First-principles data

Compound  Symmetry  System  Method  Remark  Result  expt.
Mo2SeTe3  Cm, monoclinic  two-dimensional (2D) nanosheet, layer count 1  v2-sregTM  doubtful  ionization potential 5.27 eV  -
Y2Pt4Ga3Si  P-4m2  As substituting for Si, 1 in 4  r2SCAN  -  D(E) averaged from about 0.4 eV below to about 0.4 eV above EF 0.406 states/eV per atom  -
InBiO3  Pnma, orthorhombic  Tl on the In site, dopant: Tl, 25%  PBEsol  -  calculated largest eigenvalue gap in the neighborhood of the Fermi level 1.827 eV; calculated occupied-unoccupied gap 1.827 eV  -
RuCuNi6Co4  I4/mmm, tetragonal  -  PBEsol  -  calculated band-gap energy 0.00 eV  -
HfZrCoNi  Amm2  (110) surface, 3.8 Å film  PBEsol  -  work function φ 3.93 eV  -
BaMg2FeH8  P-3m1  (10-10) surface, 11.7 Å film  HSE06  -  film thickness (nucleus to nucleus) 10.61 Å; closest atom–atom distance 1.568 Å  -
WIrRh  -  (010) film, about 9 Å thick (on the ordered crystal's own axes)  PBEsol  -  D(E) averaged from about 0.2 eV below to about 0.2 eV above EF 1.125 states/eV per atom  -
ZnCd2SeTe2  I-4m2, tetragonal  (100) face, 8.8 Å thick layer  PBEsol  -  conduction band minimum below the vacuum level 3.96 eV  -
AlGa2Y6  P-62m, hexagonal  (10-10) face, 20.2 Å thick layer  BEEF-vdW  -  calculated band-gap energy 0.00 eV  -
Zn2Au5W  Fmmm, orthorhombic  -  r2SCAN  -  mean atomic volume 16.5 Å³/atom  -
NiCo2Fe3  P4mm, tetragonal  -  PET-OMat-S (machine-learned potential)  -  elastic tensor component C11 265.5 GPa; elastic tensor component C12 62.07 GPa; elastic tensor component C13 117.1 GPa; elastic tensor component C33 217.7 GPa; elastic tensor component C44 64.77 GPa  -
Ba2Pd6SiP  R-3m  neutral Pd vacancy, 30-atom cell, from the pure elements  HSE06  doubtful: it includes the strain energy of another functional's geometry  formation energy 1.30 eV  -
Se  C2/c, monoclinic  -  TASK  -  harmonic average of the effective mass of holes over crystal directions 0.236 m_e  Se (trigonal, P3121): hole mass = 1.4 m_e (density-of-states)
Al4Au8Y  P-1, triclinic  neutral Au-on-Al antisite, calculated in a cell of 26 atoms  PBEsol  -  D(E) averaged from about 0.4 eV below to about 0.4 eV above EF 0.350 states/eV per atom  -
Sn4SbP2  R-3m, rhombohedral  -  PBEsol  without LO-TO splitting  highest-frequency Γ mode without LO–TO splitting 209 1/cm  -
NiPtFe2  I4/mmm, tetragonal  -  PBEsol  -  D(E) averaged from about 0.2 eV below to about 0.2 eV above EF 0.627 states/eV per atom; ⟨vF⟩ 4.304 10⁵ m/s; spin polarization near the Fermi level -35.11 %; GH 100.7 GPa; E_Hill 262.5 GPa; elastic tensor component C11 292.1 GPa  -